Calculated properties

DFT (r2SCAN) gives the (110) Pb4GeTe5 surface in I4 (7.1 Å film) an ionization potential (IP) of 4.8 eV. DFT (r2SCAN) predicts that the (100) RbICl surface in P-1 (9.1 Å film) has an ionization potential (IP) of 5.6 eV. DFT (PBEsol) predicts that the (010) Ca3Cu2O5 surface in Immm (5.7 Å film) has an ionization potential (IP) of 3.8 eV. hybrid DFT (HSE06) gives the (010) Ti3Se4 surface in C2/m (3.5 Å film) an ionization potential (IP) of 4.9 eV. DFT-LDA gives the (11-20) In2Ga2AsSb3 surface in P3m1 (8.8 Å film) an ionization potential (IP) of 5.0 eV. hybrid DFT (HSE06) gives a sheet of SnBiSbTe4 in P2/m (2 layers) an ionization potential (IP) of 5.0 eV. r2SCAN+rVV10 gives a sheet of Ge2Bi2Se5 in P-3m1 (2 layers) an ionization potential (IP) of 5.5 eV. hybrid DFT (HSE06) predicts that the (100) CaInClBr2 surface in Cmcm (8.5 Å film) has an ionization potential (IP) of 6.1 eV. mTASK predicts that the (001) K2Pd3Te4 surface in Fmmm (13.5 Å film) has an ionization potential (IP) of 3.3 eV. hybrid DFT (HSE06) gives the (100) NaAcPb2S4 surface in I4/mmm (5.9 Å film) an ionization potential (IP) of 4.8 eV. HSE06+D3 predicts that a sheet of CrS2 in R3m (2 layers) has an ionization potential (IP) of 6.2 eV. DFT (PBEsol) predicts that the (11-20) BaMgBiH surface in P3m1 (9.6 Å film) has an ionization potential (IP) of 4.1 eV. DFT-LDA gives a (110) surface slab of ordered Mg0.5Zn0.5Te (about 11 Å thick, with S for the outermost Te) an ionization potential (IP) of 5.6 eV. TASK predicts that the (100) potassium cyanamide surface in C2/m (10.9 Å film) has an ionization potential (IP) of 3.1 eV. hybrid DFT (HSE06) predicts that the (010) Rb2In2As2O surface in C2/m (10.7 Å film) has an ionization potential (IP) of 4.3 eV. hybrid DFT (HSE06) predicts that the (001) Pb5SSe2Te2 surface in Immm (11.0 Å film) has an ionization potential (IP) of 4.5 eV. DFT-LDA predicts that a two-dimensional (2D) nanosheet of In3GaSe3S in Pmc21 (2 layers) has an ionization potential (IP) of 6.0 eV. sX-LDA predicts that the (11-20) surface of SrPdTe in P-6m2 (4.6 Å film) (remark: doubtful: this k-mesh is coarse for a metal) has an ionization potential (IP) of 4.6 eV. DFT-LDA gives the (10-10) LiRhS2 surface in P-3m1 (6.2 Å film) an ionization potential (IP) of 5.8 eV. MS2 predicts that the (001) CaSnF6 surface in Fm-3m (12.7 Å film) has an ionization potential (IP) of 9.4 eV. DFT-LDA gives a neutral vacancy on the P sublattice in a sheet of ZnPS3 (30-atom cell) an ionization potential (IP) of 5.1 eV. HSEsol predicts that a two-dimensional (2D) nanosheet of molybdenum dichloride dioxide has an ionization potential (IP) of 9.1 eV. r2SCAN+rVV10 gives a two-dimensional (2D) nanosheet of InSbS4 in P2/m (3 layers) an ionization potential (IP) of 6.6 eV. DFT (PBEsol) gives a (100) surface slab of TiGeO4 (about 9 Å thick (on the ordered crystal's own axes)) an ionization potential (IP) of 7.0 eV.